Simulation summary

formula & method & remark & log10 of the desorption rate constant in s⁻¹ at 200 °C & log10 of the desorption rate constant in s⁻¹ at 300 °C & log10 of the desorption rate constant in s⁻¹ at 400 °C \\
\hline
SiCl$_3$OH adsorbed on Si-terminated t-MoSi$_2$(112) & detailed balance with unit sticking on optB88-vdW//rev-vdW-DF2 & the same calculation in rev-vdW-DF2 missed its lab check on binding energies & 10.7 & 11.7 & 12.4 \\